DFT results

At the ωB97M-V/C-PCM//B3LYP-D4 with no outer waters and a literature proton hydration energy level, the aqueous half-reaction [Cu(C4H2O4)(H2O)3] + e⁻ ⇌ [Cu(C4H2O4)(H2O)2]⁻ + H2O (ligand, in any protonation state: maleate) (remark: the same calculation in ωB97M-V/SMD missed its lab check) shows a standard reduction potential vs. SHE of 0.18 V.

According to rev-vdW-DF2, Rh(CH2CHCH2)3 on Rh(111) with 5.1 preadsorbed H atoms per nm² (periodic surface cell of 1.57 square nanometres) (remark: this method missed its lab check on clean surfaces) has an adsorption energy ΔE_ads (exothermic negative) of -1.74 eV.